First-principles data

DFT-PBE predicts that TiSiO4 [#3] has a shortest distance from Si to its first shell of neighbours of 1.630 Å and a longest distance from Si to its first shell of neighbours of 1.637 Å.
DFT-PBE gives PtPd5Ge2Si [#6] a shortest distance from Si to its first shell of neighbours of 2.484 Å and a longest distance from Si to its first shell of neighbours of 2.625 Å.
DFT (LDA) predicts that YIr2Si2 [#139] (at 9 GPa) (remark: doubtful) has a shortest distance from Si to its first shell of neighbours of 2.319 Å and a longest distance from Si to its first shell of neighbours of 2.349 Å.
DFT-PBE predicts that RuNiGeSi [#6] has a shortest distance from Si to its first shell of neighbours of 2.335 Å and a longest distance from Si to its first shell of neighbours of 2.729 Å.
DFT-r2SCAN gives CuGaSiO4 [#9] a shortest distance from Si to its first shell of neighbours of 1.594 Å and a longest distance from Si to its first shell of neighbours of 1.690 Å.
DFT-PBEsol predicts that Ni4GeSi3 [#4] has a shortest distance from Si to its first shell of neighbours of 2.256 Å and a longest distance from Si to its first shell of neighbours of 2.723 Å.
DFT-PBEsol gives SiO2 [C2/c] a shortest distance from Si to its first shell of neighbours of 1.610 Å and a longest distance from Si to its first shell of neighbours of 1.622 Å.
DFT-PBE predicts that WGeSiO6 [#3] has a shortest distance from Si to its first shell of neighbours of 1.636 Å and a longest distance from Si to its first shell of neighbours of 1.642 Å.
DFT-r2SCAN gives Ni4Sn3Si [Pm] a shortest distance from Si to its first shell of neighbours of 2.249 Å and a longest distance from Si to its first shell of neighbours of 2.480 Å.
DFT-PBEsol gives IrCoNi2Si4 [Pm] a shortest distance from Si to its first shell of neighbours of 2.246 Å and a longest distance from Si to its first shell of neighbours of 2.703 Å.
DFT-PBEsol predicts that HfTiIr2Si4 [Pm] has a shortest distance from Si to its first shell of neighbours of 2.390 Å and a longest distance from Si to its first shell of neighbours of 2.787 Å.
DFT-r2SCAN predicts that Ti2SiGe [#12] has a shortest distance from Si to its first shell of neighbours of 2.623 Å and a longest distance from Si to its first shell of neighbours of 2.909 Å.
DFT-PBEsol predicts that PdNi3Sn2Si2 [Pm] has a shortest distance from Si to its first shell of neighbours of 2.255 Å and a longest distance from Si to its first shell of neighbours of 2.485 Å.
DFT-r2SCAN gives Ge4Si3C [#8] a shortest distance from Si to its first shell of neighbours of 1.955 Å and a longest distance from Si to its first shell of neighbours of 2.413 Å.
DFT-PBEsol predicts that Ni4SiGe3 [#6] has a shortest distance from Si to its first shell of neighbours of 2.258 Å and a longest distance from Si to its first shell of neighbours of 2.426 Å.
DFT-PBE predicts that ZrSi2N4 [#6] has a shortest distance from Si to its first shell of neighbours of 1.708 Å and a longest distance from Si to its first shell of neighbours of 1.855 Å.
DFT-PBE gives HfSi2O6 [#5] a shortest distance from Si to its first shell of neighbours of 1.628 Å and a longest distance from Si to its first shell of neighbours of 1.640 Å.
DFT-r2SCAN predicts that Si6Ge5C [#8] has a shortest distance from Si to its first shell of neighbours of 1.970 Å and a longest distance from Si to its first shell of neighbours of 2.351 Å.
DFT-PBEsol predicts that WMoSi4 [#3] has a shortest distance from Si to its first shell of neighbours of 2.550 Å and a longest distance from Si to its first shell of neighbours of 2.672 Å.
DFT-PBE predicts that SiGe [Cm] has a shortest distance from Si to its first shell of neighbours of 2.379 Å and a longest distance from Si to its first shell of neighbours of 2.453 Å.
DFT (LDA) gives SnSi2O6 [C2] a shortest distance from Si to its first shell of neighbours of 1.614 Å and a longest distance from Si to its first shell of neighbours of 1.633 Å.
DFT-r2SCAN predicts that LaZr3Si4 [Pm] has a shortest distance from Si to its first shell of neighbours of 2.457 Å and a longest distance from Si to its first shell of neighbours of 3.183 Å.
DFT-r2SCAN gives GeSiO4 [#4] a shortest distance from Si to its first shell of neighbours of 1.602 Å and a longest distance from Si to its first shell of neighbours of 1.625 Å.
DFT-PBEsol predicts that HfTi2Ni2Si3 [Pm] has a shortest distance from Si to its first shell of neighbours of 2.269 Å and a longest distance from Si to its first shell of neighbours of 2.918 Å.
DFT-r2SCAN predicts that Si11C [Cm] has a shortest distance from Si to its first shell of neighbours of 1.977 Å and a longest distance from Si to its first shell of neighbours of 2.443 Å.
DFT-PBE predicts that ZrTi3Si4 [#6] has a shortest distance from Si to its first shell of neighbours of 2.416 Å and a longest distance from Si to its first shell of neighbours of 2.873 Å.
DFT-PBEsol predicts that Sn2GeSi3N8 [Pm] has a shortest distance from Si to its first shell of neighbours of 1.724 Å and a longest distance from Si to its first shell of neighbours of 1.795 Å.
DFT-PBE gives thortveitite-type Sc2Si2O7 a shortest distance from Si to its first shell of neighbours of 1.624 Å and a longest distance from Si to its first shell of neighbours of 1.648 Å.
DFT-PBEsol predicts that SnSi7C8 [#6] has a shortest distance from Si to its first shell of neighbours of 1.822 Å and a longest distance from Si to its first shell of neighbours of 1.964 Å.
DFT-r2SCAN predicts that Pd2Ni2SiGe3 [#6] has a shortest distance from Si to its first shell of neighbours of 2.364 Å and a longest distance from Si to its first shell of neighbours of 2.722 Å.
DFT-r2SCAN predicts that Sn2Ge3Si7 [#8] has a shortest distance from Si to its first shell of neighbours of 2.372 Å and a longest distance from Si to its first shell of neighbours of 2.532 Å.
DFT-r2SCAN gives Sn4GeSi7 [#8] a shortest distance from Si to its first shell of neighbours of 2.369 Å and a longest distance from Si to its first shell of neighbours of 2.620 Å.